crystal; space group; functional; result
FeCoNiGa; F-43m; r2SCAN; "nearest neighbours (Co–Ga) 2.48 Å; nearest neighbours (Fe–Co) 2.48 Å; nearest neighbours (Fe–Ni) 2.48 Å"
triclinic C8H9NO2S; P-1; r²SCAN+rVV10; "nearest neighbours (H–N) 1.04 Å; nearest neighbours (C–H) 1.08 Å; nearest neighbours (C–O) 1.25 Å; nearest neighbours (C–C) 1.38 Å; nearest neighbours (C–S) 1.76 Å"
Tl2Ag2NpSe4; C2/m; r²SCAN+rVV10; "nearest neighbours (Ag–Se) 2.61 Å; nearest neighbours (Np–Se) 2.85 Å; nearest neighbours (Tl–Se) 3.28 Å"
rhombohedral K3Pu3TeS8; R-3m; r²SCAN+rVV10; "nearest neighbours (Te–S) 2.69 Å; nearest neighbours (Pu–S) 2.80 Å; nearest neighbours (K–S) 3.19 Å"
C7H11ClN2OS; C2; r²SCAN+rVV10; "nearest neighbours (H–O) 0.98 Å; nearest neighbours (C–H) 1.08 Å; nearest neighbours (C–N) 1.34 Å; nearest neighbours (C–S) 1.72 Å; nearest neighbours (H–Cl) 2.06 Å"
trigonal ZrCu2As2; P-3m1; r2SCAN; "nearest neighbours (Cu–As) 2.39 Å; nearest neighbours (Zr–As) 2.77 Å"
rhombohedral Ag2TiI6O18; R-3; r2SCAN; "nearest neighbours (I–O) 1.81 Å; nearest neighbours (Ti–O) 1.96 Å; nearest neighbours (Ag–O) 2.51 Å"
Ti2NiCu; P4/mmm; r2SCAN; "nearest neighbours (Ti–Ni) 2.60 Å; nearest neighbours (Ti–Cu) 2.65 Å"
triclinic TlCu2SnF8; P-1; r²SCAN+U; "nearest neighbours (Cu–F) 1.96 Å; nearest neighbours (Sn–F) 1.96 Å; nearest neighbours (Tl–F) 2.50 Å"
orthorhombic Ba3CaSn3; Cmcm; r2SCAN; "nearest neighbours (Sn–Sn) 3.04 Å; nearest neighbours (Ca–Sn) 3.32 Å; nearest neighbours (Ba–Sn) 3.62 Å"
L12 Mn3Ir; Pm-3m; r2SCAN; "nearest neighbours (Mn–Ir) 2.70 Å; nearest neighbours (Mn–Mn) 2.70 Å"
orthorhombic Ta3Br7; Cmce; r²SCAN+rVV10; nearest neighbours (Ta–Br) 2.58 Å